Cs2RbAsF6 [Fm-3m] (+0.8% uniaxial strain along [110]) was studied in mBEEF, where its mean atomic volume equals 21.6 Å³ per atom.
Within PBEsol, ordered ZnS0.25Te0.75 [R3m] is found to have a mean atomic volume of 25.7 Å³ per atom.
Y2TeH4 [R-3m] was studied in PBEsol, where its mean atomic volume equals 13.3 Å³ per atom.
Within r²SCAN, BeZnCd2S2Se2 [Pm] is found to have a mean atomic volume of 22.4 Å³ per atom.